rock-salt titanium(IV) carbide, point defect W_Ti, 1 out of 16 by PBE => density of states within about 0.4 eV of the Fermi energy 0.210 states/eV per atom
Hf3CN2 [P-3m1], neutral Hf vacancy (next to 6 N), 24-atom cell by WC => density of states within about 0.4 eV of the Fermi energy 0.169 states/eV per atom
Mg6CuSb [Amm2], point defect Cu_Sb⁰, 32-atom supercell by r²SCAN => density of states within about 0.4 eV of the Fermi energy 0.339 states/eV per atom
TiVWMoS8 [Pmm2] by vdW-DF-cx (remark: doubtful: the average over energy may be far from the value at the Fermi level itself, and can even change the other way) => density of states within about 0.4 eV of the Fermi energy 0.487 states/eV per atom
RbKBi4 [I-4m2] by PBE+D4 => density of states within about 0.4 eV of the Fermi energy 0.513 states/eV per atom
Nb6BC3 [C2], neutral C vacancy (next to 1 B), 30-atom cell by r2SCAN+D3(BJ) => density of states within about 0.4 eV of the Fermi energy 0.374 states/eV per atom
GeSi7 [R3], point defect Ge_Si⁰ (site 1 of 3), 32-atom supercell by r2SCAN+rVV10 => density of states within about 0.4 eV of the Fermi energy 0.088 states/eV per atom
Hf4CN [Cmmm] by PBEsol => density of states within about 0.4 eV of the Fermi energy 0.482 states/eV per atom
infinite-layer CaCuO2, point defect Y_Ca, 1 out of 8 by WC => density of states within about 0.4 eV of the Fermi energy 0.173 states/eV per atom
Ta2W2Mo [I4mm], under +3% of biaxial strain in the (001) plane by PBE => density of states within about 0.4 eV of the Fermi energy 0.586 states/eV per atom
copper thiochromite [I41/amd], point defect O_i⁰, 28-atom supercell by vdW-DF-C09 => density of states within about 0.4 eV of the Fermi energy 0.371 states/eV per atom, degree of spin polarisation around EF 72.57 %, total spin magnetic moment of the cell 19.99 Bohr magnetons, largest local spin magnetic moment μ_spin 2.606 Bohr magnetons
RuCuAl4 [R-3m], point defect Zn_Cu, Zn doping level: 25% by r²SCAN => density of states within about 0.4 eV of the Fermi energy 0.370 states/eV per atom
TaSiC2 [P63mc], point defect As_C (next to 1 Si and 3 Ta), 1 out of 16 by PBE => density of states within about 0.4 eV of the Fermi energy 0.368 states/eV per atom
TiTaGeSi3 [C2] by TPSS => density of states within about 0.4 eV of the Fermi energy 0.280 states/eV per atom
Nb3MoN4 [Pmm2], point defect v_Mo⁰, 32-atom supercell by SCAN => density of states within about 0.4 eV of the Fermi energy 0.191 states/eV per atom
Li2RhGa [F-43m], neutral Li vacancy (next to 4 Li and 4 Rh), 32-atom cell by PBE => density of states within about 0.4 eV of the Fermi energy 0.330 states/eV per atom
tungsten mononitride [P63/mmc], point defect Ta_W (site 2 of 2), 1 out of 16 by PBE => density of states within about 0.4 eV of the Fermi energy 0.334 states/eV per atom
Ta3Nb [Fm-3m] by optB88-vdW => density of states within about 0.4 eV of the Fermi energy 1.356 states/eV per atom
ζ′-Au5Sn by PBE (remark: doubtful: the k-mesh, or the interpolation on it, may be too coarse) => density of states within about 0.4 eV of the Fermi energy 0.254 states/eV per atom
ZrTi3Si3Ge [Pm], biaxially strained by +2.4% in the ordered crystal's own (001) plane by r²SCAN => density of states within about 0.4 eV of the Fermi energy 0.430 states/eV per atom
yttrium nickel borocarbide [I4/mmm], point defect v_B⁰, 30-atom supercell by PBEsol => density of states within about 0.4 eV of the Fermi energy 0.319 states/eV per atom
germanium-IV, point defect Si_Ge, 1 out of 32 by GFN1-xTB (tight binding) => density of states within about 0.4 eV of the Fermi energy 0.213 states/eV per atom
NiCuAl4 [P3m1], Ge substituting for Al (next to 3 Ni), 1 in 16 by PBEsol => density of states within about 0.4 eV of the Fermi energy 0.381 states/eV per atom
TiSnTe2Se2, freestanding sheet by PBE (remark: doubtful: the cell's symmetry or starting geometry may have kept it from a lower structure) => density of states within about 0.4 eV of the Fermi energy 0.379 states/eV per atom
Pt2Al3 [P-3m1] by r²SCAN => density of states within about 0.4 eV of the Fermi energy 0.178 states/eV per atom
cubic silicon diphosphide by vdW-DF-cx => density of states within about 0.4 eV of the Fermi energy 0.130 states/eV per atom
TaW2Si6 [C2/m], point defect Mn_W, 1 out of 6 by PBE => density of states within about 0.4 eV of the Fermi energy 0.255 states/eV per atom
ZrNb2CN2 [C2/m] by r²SCAN => density of states within about 0.4 eV of the Fermi energy 0.353 states/eV per atom
Nb3CN2 [P-6m2], point defect v_Nb⁰ (next to 6 N), 24-atom supercell by PBEsol => density of states within about 0.4 eV of the Fermi energy 0.380 states/eV per atom
metallic silver, point defect v_Ag⁰, 27-atom supercell by PBE (remark: doubtful) => density of states within about 0.4 eV of the Fermi energy 0.271 states/eV per atom
Ti3WAl8 [Amm2], neutral Al vacancy (next to 8 Al, 2 Ti and 2 W), 36-atom cell by r²SCAN => density of states within about 0.4 eV of the Fermi energy 0.459 states/eV per atom
Hf5ZrCN5 [P1], O substituting for C, 1 in 4 by PBE => density of states within about 0.4 eV of the Fermi energy 0.286 states/eV per atom